First-principles data

AlYMg₂ in Fm3̄m by OFR2 => ΔE_f -0.07 eV per atom
Sc₂TiN₃ in Cmmm by r2SCAN+SOC => ΔE_f -2.09 eV per atom
Al₇P₂AsSb₄ in R3m by DFT (PBEsol) => ΔE_f -0.22 eV per atom
CaBiO₂Br in C2/m by r2SCAN meta-GGA => ΔE_f -2.01 eV per atom